Calculated properties

| Crystal | Case | Functional | Remark | ²H QCC (C_Q) [MHz] | η (EFG) |
|---|---|---|---|---|---|
| amorphous InGaZnO4 | H atom (of a hydroxyl; nearest O at 0.994 and 1.64 Å; its O has Zn at 2.00 Å (which has 5 O), Zn at 2.07 Å (4 O), In at 2.16 Å (6 O)) at interstitial H (charge +1; as a hydroxyl; nearest metals Zn at 2.3 Å, Zn at 2.4 Å, Zn at 2.5 Å, In at 2.5 Å and In at 2.7 Å) | LAK on r²SCAN geometries | such values missed their lab check, which had only other elements; a learned potential made the glass | 0.197 | 0.04 |